Simulation summary

With DFT-PBEsol, we obtain for the band of the scissor of NH2 bonded to Si (7 modes per cell) at the reacting site before the step N-H* + HfCl4 → N-HfCl3* + HCl on α-cristobalite SiO2(101) with 4.9 NH2 per nm² (1.6 nm² cell) (remark: not checked against measurements; one of several forms of this termination; rough, from few k-points) an IIR per cell (in-plane, x + y) of 57 km/mol.
Calculations on the band of the skeletal bend at CH bonded to two C and Hf (mixed with the skeletal bend at Hf bonded to five C, two N and Si; bend of CH bonded to two C and Hf; 2 modes per cell) at the reacting site after the step Si-H* + HfCp(NMe2)3 → Si-Hf(C5H5)(NMe2)2* + HNMe2 on Si(100)-(2×1) with the dangling bond of each dimer atom saturated by H (1.2 nm² surface cell) with rev-vdW-DF2 (remark: not checked against measurements; the product may have lower forms) yield an IR band intensity per simulation cell (electric field along the surface normal) of 0.0 km/mol.